Calculated properties

| Formula | Symmetry | Case | Functional | Remark | Calculated band gap [eV] |
|---|---|---|---|---|---|
| (001) Ba2MnO4 surface | I4/mmm | d_slab = 13.1 Å | hybrid DFT (HSE06) | not the ground state; doubtful | 0.53 |
| (100) Ag2Au3In2 surface | C2/m | d_slab = 11.8 Å | DFT (PBEsol) | - | 0.00 |
| (110) PdRhY2 surface | Fm-3m | d_slab = 7.3 Å | DFT (PBEsol) | - | 0.00 |
| (110) ordered PdIn0.5Ga0.5 surface | P4/mmm | d_slab = 10.9 Å | hybrid DFT (HSE06) | - | 0.00 |
| (001) BiSTe surface | C2/m | d_slab = 16.9 Å | hybrid DFT (HSE06) | - | 0.76 |
| (10-10) C14 Fe2Hf surface | - | d_slab = 12.6 Å | DFT (r2SCAN) | - | 0.00 |
| (10-10) GaIrSc surface | P-62m | d_slab = 6.1 Å | vdW-DF-C09 | - | 0.00 |
| S4SnTe | C2/m | - | DFT (LDA) | - | 0.51 |